InAl3P4 in P-43m, Er on In's site, an ordered alloy / HSE / closest erbium–phosphorus distance, charge state 0: 2.63 Å / Er off-site displacement, q = 0: 0.02 Å